DFT results

Ga3Pt4SiSr2 [C222, no. 21], substitutional Zn impurity at the Ga site (4-fold site), substitution level 1/9
functional: GGA-PBEsol
electronic density of states near the Fermi level (within about 0.4 eV): 0.440 states/eV per atom

CGe2Si2Sn [Cm, no. 8]
functional: r²SCAN
reflectance (589 nm): 38.10 %
real refractive index (589 nm): 4.105
k (589 nm): 0.683
real refractive index (193 nm): 1.218
k (193 nm): 2.832

AgAl [P2_1/m, no. 11], neutral O in an interstitial position, simulation box of 32 atoms
functional: r2SCAN+rVV10
electronic density of states near the Fermi level (within about 0.4 eV): 0.216 states/eV per atom

NbMo5 [C2/m], (010) surface, 8.9 Å film
functional: r2SCAN+SOC
calculated energy gap: 0.00 eV

Ti4Mo2CoNi [I4/mmm]
functional: GGA-PBEsol
electronic density of states near the Fermi level (within about 0.4 eV): 0.918 states/eV per atom
modulus of rigidity (Hill average): 53.23 GPa
Young's modulus E in the Hill approximation: 145.5 GPa
highest Γ-point phonon frequency of the simulation cell: 309.3 cm^-1
formation energy referenced to the P4/mmm phases of Ti2MoNi and Ti2MoCo: 1.949 meV per atom
VRH Poisson's ratio: 0.367

CoGe2In3Sc3(10-10) [P-62m, no. 189], thickness t = 6.1 Å
functional: r²SCAN
electron work function: 3.86 eV

Co3Fe4(101) [I4/mmm, no. 139], thickness t = 8.3 Å
functional: EAM (force field)
surface energy per unit area: 1.96 J/m2

Hf5N6Sc [C2/m, no. 12]
functional: DFT-LDA
electronic density of states near the Fermi level (within about 0.4 eV): 0.292 states/eV per atom

Cu2S4SiSr [I-42m, no. 121]
functional: r²SCAN
remark: doubtful
electron effective mass: 0.51 mₑ

NbPdGa [I4mm], (110) surface, 6.1 Å film
functional: r²SCAN
electronic density of states near the Fermi level (within about 0.2 eV): 0.521 states/eV per atom

Sc5Ge3 [P63/mcm], Lu substituting for Sc (8-fold site), 1 in 20
functional: WC
electronic density of states near the Fermi level (within about 0.4 eV): 0.672 states/eV per atom

Hg3Mg6S2Se4Te3 [Cm, no. 8]
functional: PET-OMat-S (machine-learned potential)
v_t (polycrystal): 1.773 km s⁻¹
Debye characteristic temperature from elastic data: 192.2 K

AsHfP [P4/nmm, no. 129], substitutional vanadium impurity at the Hf site, substitution level 1/8
functional: SevenNet-l3i5 (machine-learned potential)
ΔE_sub: 1.42 eV

AlMnPt2(110) [P4/mmm, no. 123], thickness t = 16.1 Å
functional: GGA-PBEsol
remark: not the ground state
total magnetic moment per atom: 1.05 μB per atom

Mg5Si3Sr2 [Cmm2, no. 35], substitutional Y impurity at the Sr site (12-fold site), substitution level 1/6
functional: HSE
electronic density of states near the Fermi level (within about 0.4 eV): 0.229 states/eV per atom

ordered NbW0.5Mo0.5(110) [Fm-3m, no. 225], thickness t = 4.5 Å
functional: GGA-PBEsol
calculated energy gap: 0.00 eV

AlGaIn4Sb6 [C2, no. 5], substitutional Sn impurity at the In site (site 1 of 4), 25% Sn doping
functional: r²SCAN
electronic density of states near the Fermi level (within about 0.4 eV): 0.388 states/eV per atom

IrRh(100) [Pmmn, no. 59], thickness t = 12.1 Å
functional: r²SCAN
remark: doubtful
electronic density of states near the Fermi level (within about 0.2 eV): 1.294 states/eV per atom

iron pyroborate [P-1, no. 2]
functional: DFT-LDA
electronic density of states near the Fermi level (within about 0.4 eV): 0.237 states/eV per atom
degree of spin polarisation around E_F: -99.62 %
maximum site-projected spin moment: 3.552 Bohr magnetons

ordered Sr0.5Ca2.5Zn2(110) [P4/mmm, no. 123], thickness t = 5.2 Å
functional: HSE
remark: doubtful
electronic density of states near the Fermi level (within about 0.2 eV): 0.703 states/eV per atom

Al3Ni2Sc [P6_3/mmc, no. 194], substitutional Zn impurity at the Ni site, substitution level 1/16
functional: r²SCAN
electronic density of states near the Fermi level (within about 0.4 eV): 0.390 states/eV per atom

Cu5Ni3 [Cmmm, no. 65]
functional: AM05
remark: doubtful: the average over energy may be far from the value at the Fermi level itself, and can even change the other way
electronic density of states near the Fermi level (within about 0.4 eV): 1.083 states/eV per atom

Ni4O8Zn [R-3m, no. 166], substitutional Ir impurity at the Ni site (site 1 of 2), substitution level 1/8
functional: r²SCAN
remark: not the ground state; doubtful
net spin magnetisation per cell: 2.985 Bohr magnetons
maximum site-projected spin moment: 1.675 Bohr magnetons

C2N2NiS2 [C2/m, no. 12], substitutional Fe impurity at the Ni site, substitution level 1/4
functional: rVV10
net spin magnetisation per cell: 6 Bohr magnetons
maximum site-projected spin moment: 1.310 Bohr magnetons